Calculated properties

PBEsol run on NiPt2Zn in P4/mmm, on the lattice of NiCu2Zn (remark: doubtful) finished: mean Fermi velocity = 3.777 10⁵ m/s
HSE12s run on LuIn2Al in #123 (remark: doubtful) finished: mean Fermi velocity = 5.255 10⁵ m/s